Crystal & Case & Method & Remark & Result \\
\hline
a-HfO2 with a surface OH coverage of 6.7 per nm² & reaction O-[C3H7Cl2Si]* + HfCp(NMe2)3 → O-Hf(C5H5)(NMe2)2* + [C3H7Cl2Si]NMe2 (HfCp(NMe2)3 = (cyclopentadienyl)tris(dimethylamido)hafnium) at a full inhibitor layer of trichloro(propyl)silane (bound by Si(nPr)Cl3 + H* → SiC3H7Cl2* + HCl; 2.5 per nm²), supercell area 1.19 nm², p_gas = 10 Pa & transition-state theory on ωB97M-V//r2SCAN+rVV10 & not checked against measurements; from a constrained structure, not a true saddle; one patch of a glass that a learned potential made; the final products' energy is unknown; with estimated vibrations & log10 of the net turnover frequency in s⁻¹ at 150 °C, neglecting competing reactions -39.3; log10 of the net turnover frequency in s⁻¹ at 250 °C, neglecting competing reactions -33.1; log10 of the net turnover frequency in s⁻¹ at 350 °C, neglecting competing reactions -29.0 \\
amorphous Si3N4 functionalized with fluorine at 4.3 atoms/nm² and NH at 4.3 groups/nm² & reaction F* + MoCl5 → Cl* + MoFCl4, supercell area 1.16 nm², p_gas = 10 Pa & transition-state theory on HSE06-D3(BJ)//r2SCAN+rVV10 & r2SCAN+rVV10 missed its lab check on sticking probabilities; a lower path may exist; its edge-sharing tetrahedra may be unusually reactive; one patch of a glass that a learned potential made; the slab has a lower form; with estimated vibrations & log10 of the net turnover frequency in s⁻¹ at 150 °C, neglecting competing reactions -5.7; log10 of the net turnover frequency in s⁻¹ at 250 °C, neglecting competing reactions -4.7; log10 of the net turnover frequency in s⁻¹ at 350 °C, neglecting competing reactions -4.0; log10 of the net turnover frequency in s⁻¹ at 450 °C, neglecting competing reactions -3.5 \\
a-SiO2 with a surface OH coverage of 4.1 per nm² & reaction O-H* + CoCp2 → O-Co(C5H5)* + CpH (CoCp2 = bis(cyclopentadienyl)cobalt) at a full inhibitor layer of acetic acid (bound by AcOH + OH* → C2H3O2* + H2O; 3.4 per nm²), supercell area 1.45 nm², p_gas = 10 Pa & transition-state theory on HSE06-D3(BJ)//r2SCAN+rVV10 & not checked against measurements; an unconfirmed saddle; one patch of a glass that a learned potential made; the slab has a lower form; with estimated vibrations & log10 of the net turnover frequency in s⁻¹ at 150 °C, neglecting competing reactions -16.2; log10 of the net turnover frequency in s⁻¹ at 250 °C, neglecting competing reactions -13.4; log10 of the net turnover frequency in s⁻¹ at 350 °C, neglecting competing reactions -11.4 \\
clean (110) surface of molybdenum & reaction C2H5O* + H2O → EtOH + OH* at a full inhibitor layer of ethanol (bound by EtOH → C2H5O* + ½ H2; 5.9 per nm²), supercell area 1.54 nm², p_gas = 10 Pa & transition-state theory on r2SCAN+rVV10 & this method missed its lab check on layers' densities and losses; a barrierless path may exist; includes a rearrangement of the surface; the loss may only thin the layer; the reference surface relaxed to a lower form & log10 of the net turnover frequency in s⁻¹ at 150 °C, neglecting competing reactions 2.4; log10 of the net turnover frequency in s⁻¹ at 250 °C, neglecting competing reactions 3.0; log10 of the net turnover frequency in s⁻¹ at 350 °C, neglecting competing reactions 3.4; log10 of the net turnover frequency in s⁻¹ at 450 °C, neglecting competing reactions 3.6 \\
clean (0001) surface of ruthenium & reaction C3H7O* → C3H6 + O* + H* at a full inhibitor layer of isopropanol (bound by iPrOH → C3H7O* + ½ H2; 3.8 per nm²), supercell area of 1.57 nm² & transition-state theory on rev-vdW-DF2//r2SCAN+rVV10 & r2SCAN+rVV10 missed its lab check on layers' densities and losses; other bonds change too; the loss may only thin the layer; the product can fall back, so it assumes a further step that takes 1 s; the products may lie far above their lowest places; the saddle may be that of another motion; with estimated vibrations & log10 of the net turnover frequency in s⁻¹ at 150 °C, neglecting competing reactions 1.9; log10 of the net turnover frequency in s⁻¹ at 250 °C, neglecting competing reactions 2.0; log10 of the net turnover frequency in s⁻¹ at 350 °C, neglecting competing reactions 1.6; log10 of the net turnover frequency in s⁻¹ at 450 °C, neglecting competing reactions 1.4 \\
clean (110) surface of tungsten & reaction MoO2(acac)2 → C10H13MoO6* + H* (by C-H scission; MoO2(acac)2 = bis(acetylacetonato)dioxomolybdenum) at a full inhibitor layer of aniline (bound by aniline → C6H6N* + ½ H2; 2.0 per nm²), less one molecule per cell,, supercell area 1.48 nm², p_gas = 10 Pa & transition-state theory on r2SCAN+rVV10 & not checked against measurements; with estimated vibrations & log10 of the net turnover frequency in s⁻¹ at 150 °C, neglecting competing reactions 4.2; log10 of the net turnover frequency in s⁻¹ at 250 °C, neglecting competing reactions 4.1; log10 of the net turnover frequency in s⁻¹ at 350 °C, neglecting competing reactions 4.1 \\
a-Al2O3 with a surface OH coverage of 7.2 per nm² & reaction [C5H7O2]* + Mo(PhEt)2 → [C5H7O2]Mo(PhEt)* + PhEt (Mo(PhEt)2 = bis(ethylbenzene)molybdenum) at a full inhibitor layer of acetylacetone (enol) (bound by Hacac + OH* → C5H7O2* + H2O; 3.6 per nm²), less one molecule per cell,, supercell area 1.11 nm², p_gas = 10 Pa & transition-state theory on HSE06-D3(BJ)//r2SCAN+rVV10 & not checked against measurements; a lower path may exist; crowded by its periodic images; from a constrained structure, not a true saddle; one patch of a glass that a learned potential made; the slab has a lower form; with estimated vibrations & log10 of the net turnover frequency in s⁻¹ at 150 °C, neglecting competing reactions -32.9; log10 of the net turnover frequency in s⁻¹ at 250 °C, neglecting competing reactions -27.1; log10 of the net turnover frequency in s⁻¹ at 350 °C, neglecting competing reactions -23.1 \\
clean TiN(100) & reaction phenol → C6H5O* + H* (by C-H scission, on the surface's metal atoms), supercell area 1.16 nm², p_gas = 10 Pa & transition-state theory on r2SCAN+rVV10 & this method missed its lab check on sticking probabilities; assumes that the H is carried off; with estimated vibrations & log10 of the net turnover frequency in s⁻¹ at 150 °C, neglecting competing reactions -4.1; log10 of the net turnover frequency in s⁻¹ at 250 °C, neglecting competing reactions -3.4; log10 of the net turnover frequency in s⁻¹ at 350 °C, neglecting competing reactions -2.9; log10 of the net turnover frequency in s⁻¹ at 450 °C, neglecting competing reactions -2.6 \\